crystal  system  method  remark  result
polar orthorhombic (Pca21) ZrO2 with Zn on 6.25% of the cation sites and Mo on 6.25% of the cation sites  stress-free, one quasi-random Zr28Zn2Mo2O64 cell  r²SCAN+rVV10  -  mean strain-clamped static permittivity, electronic plus ionic 27.8; εa at fixed strain (static, long axis) 22.5; strain-clamped static dielectric constant εbb 29.6; ε33^S (static, polar axis c) 31.4
polar orthorhombic (Pca21) HfO₂ with C on 1.56% of the anion sites and compensating vacancies on 1.56% of the O sites  no external stress, supercell composition Hf₃₂CO₆₂  r²SCAN  -  mean strain-clamped static permittivity, electronic plus ionic 22.9; εa at fixed strain (static, long axis) 19.2; strain-clamped static dielectric constant εbb 25.1; ε33^S (static, polar axis c) 24.5
anatase-based superlattice with TiO₂ and HfO₂ layers parallel to the (001) plane  5 and 1 cation planes in turn, stress-free, space group C2221, the ideal anatase cell's axes a ≤ b, single domain at 0 K and fixed strain  DFT-LDA  the same calculation in r2SCAN+rVV10 missed its lab check; functionals disagree on whether it's polar  average static permittivity ⟨εs⟩ 64.2; out-of-plane static dielectric constant 21.6; static dielectric constant along a 85.5; total (electronic + ionic) dielectric constant along b 85.5; static permittivity εc 21.6
Ce-doped m-HfO₂ (P21/c), 12.5 cat% Ce  -2% biaxial strain relative to the polar phase's (001) plane, lowest-energy orientation for this phase, one Hf₂₈Ce₄O₆₄ SQS cell  r²SCAN+rVV10  not checked against measurements; the monoclinic phase is strongly distorted  mean strain-clamped static permittivity, electronic plus ionic 19.9; zero-frequency out-of-plane permittivity, strain-clamped, with the long axis along the film normal and an in-plane twofold axis 17.7; mean high-frequency relative permittivity 4.84; smallest principal component of the clamped static dielectric tensor 17.3; middle principal static relative permittivity at fixed strain 18.7; largest principal low-frequency dielectric constant, clamped (fixed strain) 23.7
anatase TiO2 with 1 In for Ti and 1 Cl for O in 16 formula units  lowest arrangement found, stress-free, space group Pm, the ideal anatase cell's axes a ≤ b, single domain at 0 K and fixed strain  GGA-PBEsol  the same calculation in r2SCAN+rVV10 missed its lab check; the cell is polar, so this may be a frozen ferroelectric's response  average static permittivity ⟨εs⟩ 67.6; static dielectric constant along a 61.4; total (electronic + ionic) dielectric constant along b 113; static permittivity εc 28.1
Y-doped tetragonal (P42/nmc) HfO₂ with Y on 12.5% of cation sites and compensating vacancies on 3.12% of O sites  -2% biaxial strain relative to the polar phase's (001) plane, lowest-energy orientation for this phase, one Hf₂₈Y₄O₆₂ SQS cell  GGA-PBEsol  the same calculation in r2SCAN+rVV10 missed its lab check; the tetragonal cell is distorted, and is tetragonal only on average  mean strain-clamped static permittivity, electronic plus ionic 30.3; out-of-plane static permittivity at constant strain, with the four-fold axis perpendicular to the film 26.6; smallest principal component of the clamped static dielectric tensor 26.1; middle principal static relative permittivity at fixed strain 28.7; largest principal low-frequency dielectric constant, clamped (fixed strain) 36.0
charge-compensated Al/Gd co-doped polar orthorhombic HfO₂ (Pca2_1) with Al on 6.25% and Gd on 6.25% of cation sites and vacancies on 3.12% of O sites  0 GPa, Hf₂₈Al₂Gd₂O₆₂ quasirandom supercell, single configuration  GGA-PBEsol  the polar phase is strongly distorted  mean strain-clamped static permittivity, electronic plus ionic 29.4; εa at fixed strain (static, long axis) 20.5; strain-clamped static dielectric constant εbb 30.6; ε33^S (static, polar axis c) 37.0
Hf₀.₅Zr₀.₅O₂:La,P (9.38 and 9.38 cat%, respectively) in the monoclinic P21/c phase  0 GPa, Hf₁₃Zr₁₃La₃P₃O₆₄ quasirandom supercell, single configuration  GGA-PBEsol  -  mean strain-clamped static permittivity, electronic plus ionic 22.7; smallest principal component of the clamped static dielectric tensor 19.2; middle principal static relative permittivity at fixed strain 21.2; largest principal low-frequency dielectric constant, clamped (fixed strain) 27.7
a (111) superlattice of perovskite BaTiO3 and BaZrO3  1 and 1 cation planes in turn, stress-free, space group Fm-3m, pseudocubic axes a ≤ b ≤ c, single domain at 0 K and fixed strain  GGA-PBEsol  the same calculation in r2SCAN+rVV10 missed its lab check  average static permittivity ⟨εs⟩ 117; out-of-plane static dielectric constant 117; static dielectric constant along a 117; total (electronic + ionic) dielectric constant along b 117; static permittivity εc 117
Hf₀.₅Zr₀.₅O₂:(Sr,Ta) in the polar Pca2₁ phase, on 6.25% and 12.5% of cation sites respectively  0 GPa, Hf₁₃Zr₁₃Ta₄Sr₂O₆₄ quasirandom supercell, single configuration  r²SCAN  -  mean strain-clamped static permittivity, electronic plus ionic 27.5; εa at fixed strain (static, long axis) 21.8; strain-clamped static dielectric constant εbb 31.5; ε33^S (static, polar axis c) 29.2
monoclinic (P21/c) Hf0.75Zr0.25O2 with Gd on 12.5% of the cation sites and compensating vacancies on 3.12% of the O sites  stress-free, one quasi-random Hf21Zr7Gd4O62 cell  HSE  -  mean strain-clamped static permittivity, electronic plus ionic 17.6; smallest principal component of the clamped static dielectric tensor 15.4; middle principal static relative permittivity at fixed strain 18.0; largest principal low-frequency dielectric constant, clamped (fixed strain) 19.6
tetragonal (P42/nmc) ZrO₂ co-doped with 6.25 at.% Sr and 12.5 at.% Ta (cation basis)  0 GPa, Zr₂₆Ta₄Sr₂O₆₄ quasirandom supercell, single configuration  DFT-LDA  the same calculation in r2SCAN+rVV10 missed its lab check  mean strain-clamped static permittivity, electronic plus ionic 45.9; smallest principal component of the clamped static dielectric tensor 24.6; middle principal static relative permittivity at fixed strain 52.0; largest principal low-frequency dielectric constant, clamped (fixed strain) 61.3